Formula  Symmetry  System  Method  Result
In$_4$Cu$_7$Pd  P$\bar{3}$m1, trigonal  -  PET-OMAD-S (machine-learned potential)  V/N 14.7 A^3/atom
delta′-niobium mononitride  P6$_3$/mmc, hexagonal  -  PET-MAD-S 1.6 (machine-learned potential)  lowest Γ-point phonon frequency excluding acoustic modes (imaginary reported as negative) 174.6 cm^-1
Mn2AlP3  P-6m2  at 9 GPa  DFT-PBEsol  a-axis length 3.530 Å; lattice constant c 6.995 Å; density 5.053 g/cm³; mean NN distance 2.268 Å
hcp Ir  P63/mmc  at 10 GPa  DFT-PBEsol  lowest Γ-point phonon frequency excluding acoustic modes (imaginary reported as negative) 137.1 cm^-1